DFT results

When a vacancy of Al in theta-Al2O3 in C2/m (charge -2, spin 1/2, on the Al site with 4 O at a mean 1.77 Å, about Cs symmetry, nucleus: Al with 6 O at 1.84 to 1.96 Å, part of the defect, 3.55 Å from the atom with the most spin) is calculated with HSE06 hybrid DFT, the ²⁷Al quadrupolar coupling constant is 5.17 MHz, the electric field gradient asymmetry parameter is 0.67 and the Voronoi spin population of the atom is 0.000 electrons.